{"formula": "bare Ru(0001)", "case": "pentanenitrile adsorbed, 1.01 nm² cell", "xc": "rev-vdW-DF2//r2SCAN+rVV10", "remark": "this method missed its lab check on desorption", "non-dissociative adsorption energy (negative if bound) [eV]": -2.15}
{"formula": "the gas-phase dissociation TiF4(PH3) → TiF4 + PH3", "xc": "B2GP-PLYP-D3(BJ)//ωB97X-D3(BJ)", "remark": "not checked against measurements", "bond dissociation energy (BDE) at 0 K [eV]": 0.26}
{"formula": "polar orthorhombic (Pca21) ZrO2 with Sr on 3.12% of the cation sites and compensating vacancies on 1.56% of the O sites", "case": "(111) film at 0% biaxial strain, one quasi-random Zr31SrO63 cell, uniform polarization reversal with oxygen crossing the cation planes, through Pbcm", "xc": "HSE06 on r2SCAN+rVV10 geometries", "remark": "not checked against measurements", "activation barrier for ferroelectric switching [meV per formula unit]": 158.6}
{"formula": "free pair of neutral rubidium and xenon atoms", "case": "lowest electronic state obtained, classical binary collision, repulsive part of the potential only, energy in the centre-of-mass frame", "xc": "scalar-relativistic MP2", "remark": "not checked against measurements", "momentum-transport cross section for collisions at 100 eV [Å²]": 6.22, "momentum-transport cross section for collisions at 300 eV [Å²]": 3.62, "momentum-transport cross section for collisions at 1000 eV [Å²]": 1.90, "momentum-transport cross section for collisions at 3000 eV [Å²]": 0.993}
{"formula": "free pair of neutral tin and iridium atoms", "case": "lowest-energy spin-unrestricted solution found", "xc": "scalar-relativistic r2SCAN", "N↑ − N↓ at 1.8 Å separation": 1, "N↑ − N↓ at 2 Å separation": 1, "N↑ − N↓ at 2.2 Å separation": 1}
{"formula": "SiCl3CH2CHCH2 adsorbed on Si-terminated MnP-type RhSi(011) (axes b < a < c)", "xc": "optB88-vdW//rev-vdW-DF2", "remark": "the same calculation in rev-vdW-DF2 missed its lab check", "binding energy to the surface (negative if bound) [eV]": -1.23, "ΔE_form (ref. CH4(g), SiH4(g), HCl(g), H2(g)) [eV]": -0.92}
{"formula": "zinc-blende InP", "sg": "No. 216", "case": "O-for-P substitution, defect charge +1, carrier-phonon scattering not included", "xc": "PBEsol (partly with r2SCAN force constants) + T-matrix and Boltzmann transport", "remark": "the same calculation in r2SCAN missed its lab check on dopants that give free carriers; the defect's scattering is probably a little low; the change in the bonds probably reaches beyond the atoms calculated", "critical defect density nc for a 10% loss of lattice thermal conductivity (LTC) at 300 K [per cm³]": 1.5e+19, "critical defect density nc for a 50% loss of lattice thermal conductivity (LTC) at 300 K [per cm³]": 2.7e+20}
{"formula": "glassy InGaZnO4", "case": "O atom (neighbours Ga at 2.02 Å (which has 5 O), In at 2.08 Å (5 O), In at 2.10 Å (5 O), Zn at 2.40 Å (5 O); 2.55 Å from the defect) at an O vacancy holding one H (charge -1; as H on metal; the missing O was bonded to 1 In, 1 Ga and 1 Zn; nearest metals In at 1.6 Å, Ga at 1.7 Å, Zn at 2.5 Å, Zn at 2.7 Å and Ga at 3.7 Å)", "xc": "DFT-r2SCAN", "remark": "not checked against measurements; a learned potential made the glass; metals trap two of the electrons, and in HSE06 such forms are almost never as stable as charge +1; without the cell's charged background, about 0.2 eV higher per unit of positive charge; with the core hole its sign may differ", "O 1s binding energy shift without final-state effects, relative to the O average in the defect-free film [eV]": -0.24, "O 1s BE shift (initial state only, same atom, defective minus pristine) [eV]": -1.04}
{"formula": "the gas-phase dissociative ionization e⁻ + SiCl3(dmae) → SiCl3⁺ + dmae + 2 e⁻", "case": "dmae: 2-dimethylaminoethoxo", "xc": "B2GP-PLYP-D3(BJ)//ωB97X-D3(BJ)", "remark": "not checked against measurements", "reaction threshold energy from thermochemistry at 0 K [eV]": 12.98}
{"formula": "the gas-phase dissociative electron attachment e⁻ + Ta(NEt)H3 → TaH3 + NEt⁻", "xc": "B2GP-PLYP-D3(BJ)//ωB97X-D3(BJ)", "remark": "not checked against measurements", "reaction threshold energy from thermochemistry at 0 K [eV]": 6.68}
{"formula": "(0001) LaF3 surface", "case": "ligand transfer F* + SiCl4 → Cl* + SiFCl3, which hands Cl to a top La atom (originally bonded to 9 F; already with 2 Cl in place of as many F), 1.33 nm² supercell", "xc": "ωB97M-V//r2SCAN+rVV10", "remark": "r2SCAN+rVV10 missed its lab check on barriers; a higher saddle may lie on the way; other bonds change too", "activation energy Ea, referenced to the adsorbed state [eV]": 0.61, "TS energy relative to separated reactants [eV]": -0.07, "Ea,rev (from the adsorbed products) [eV]": 1.26, "overall activation energy with desorption included, taken as the largest climb from any state to a later one [eV]": 0.70}
{"formula": "Σ3 [1-10] tilt ATGB in fcc Ir with (22-1) and (001) terminating planes", "xc": "DFT-PBEsol", "remark": "the same calculation in r2SCAN missed its lab check", "σGB (grain boundary energy) [J m-2]": 1.508}
{"formula": "a-La2O3/a-SiO2 stack", "case": "Si atom (bonded to 4 O at 1.60 to 1.63 Å; 4.9 Å into the amorphous SiO2 from the interface) in a stack", "xc": "DFT-HSE06", "remark": "one small model of the interface", "IAO partial charge on Si in the ground state [e]": 1.85}
{"formula": "anatase TiO2 co-doped with 1 Lu on Ti and 1 F on O sites per 8 formula units", "case": "lowest arrangement found, stress-free, space group Cmm2, the ideal anatase cell's axes a ≤ b", "xc": "PBEsol on r2SCAN+rVV10 geometries", "remark": "not checked against measurements", "site-averaged aa component of the O Born effective charge tensor [e]": -2.85, "mean Born effective charge Z*bb of O [e]": -3.23, "avg. O Born effective charge (BEC, cc component) [e]": -2.80, "site-averaged aa component of the F Born effective charge tensor [e]": -3.47, "mean Born effective charge Z*bb of F [e]": -0.85, "avg. F Born effective charge (BEC, cc component) [e]": -0.94}
{"formula": "bare TiN(100) surface", "case": "tricarbonyl(cycloheptatriene)molybdenum adsorbed on a full inhibitor layer of butanal (bound by butanal → C4H7O* + ½ H2; 5.6 per nm²), surface cell area 1.78 nm²", "xc": "optB88-vdW//r2SCAN+rVV10", "remark": "not checked against measurements; its electronic state is in doubt", "non-dissociative adsorption energy (negative if bound) [eV]": -0.85}
{"formula": "CH3NHCHCH2* → CH3NHCCH2* + H* on Co(0001)", "xc": "RPBE//rev-vdW-DF2", "remark": "not checked against measurements", "energy change of the surface reaction, each species adsorbed on its own [eV]": 0.00}